First-principles data

[rev-vdW-DF2] SiBr2CH3 adsorbed on the Mo(110) surface (remark: this method missed its lab check; some starts fell apart, so it may be short-lived): ΔE_form (ref. CH4(g), SiH4(g), HBr(g), H2(g)) = -2.29 eV
[RPBE//rev-vdW-DF2] cyclo[C(C(C)(CH3))CCHC(CH3)(O)CHCH] adsorbed on Ru(10-11) (remark: the same calculation in rev-vdW-DF2 missed its lab check): energy of formation from CH4(g), H2O(g) and H2(g) = 11.81 eV
[optB88-vdW//rev-vdW-DF2] NH adsorbed on Rh(111) precovered with 4.0 C per nm², 1.01 nm² cell (remark: the same calculation in rev-vdW-DF2 missed its lab check on clean surfaces; the layer rearranges into a higher form than its reference, and a lower one may exist): formation energy referenced to gas-phase NH3 and H2 = 0.08 eV, adsorption energy difference from the bare surface (positive if weaker) = 0.32 eV
[HISS] interstitial oxygen in amorphous InGaZnO4, at a site where it rests at charge 0 as a peroxide ion, with O bonded to Ga at 1.86 Å, and O bonded to Zn at 2.01 Å, In at 2.15 Å, Fermi level at the conduction band minimum, against ½O2 (remark: a learned potential made the glass; not checked against measurements, and a related check on crystals missed; a single hole may be bound too weakly; one site in one model): defect formation energy, q = -1 = -0.19 eV
[optB88-vdW//rev-vdW-DF2] HCO on F/Ir(111) at an F precoverage of 13.6 atoms/nm², 1.03 nm² surface supercell (remark: the same calculation in rev-vdW-DF2 missed its lab check on clean surfaces): energy of formation from CH4(g), H2O(g) and H2(g) = 0.68 eV, adsorption energy difference from the bare surface (positive if weaker) = -0.41 eV
[rev-vdW-DF2] CH3CHCH adsorbed on Al3Sc(111) exposing both Al and Sc atoms (remark: this method missed its lab check): formation energy referenced to gas-phase CH4 and H2 = 2.48 eV
[rev-vdW-DF2] CH2OH–MoSi2(110) adsorption system (tetragonal substrate, molybdenum/silicon surface termination) (remark: this method missed its lab check): energy of formation from CH4(g), H2O(g) and H2(g) = 1.01 eV
[RPBE//rev-vdW-DF2] CH3CHCHC adsorbed on CoSi(100) exposing both Co and Si atoms (remark: the same calculation in rev-vdW-DF2 missed its lab check): formation energy referenced to gas-phase CH4 and H2 = 5.06 eV
[HSE06 (relaxed in HSE06)] F interstitial in amorphous In-Ga-Zn-O (In:Ga:Zn = 3:2:1), fluoride site at q = -1, bond lengths F–Zn 2.09 Å, F–In 2.15 and 2.34 Å, Fermi level at the CBM, relative to ½F2 (remark: a learned potential made the glass; not checked against measurements; one site in one model): defect formation energy, q = -1 = -3.12 eV
[RPBE//rev-vdW-DF2] COH adsorbed on the Si-terminated Mo3Si(110) surface (remark: the same calculation in rev-vdW-DF2 missed its lab check): energy of formation from CH4(g), H2O(g) and H2(g) = 2.59 eV
[RPBE//rev-vdW-DF2] C adatom on Cu(111) (remark: the same calculation in rev-vdW-DF2 missed its lab check): formation energy referenced to gas-phase CH4 and H2 = 4.22 eV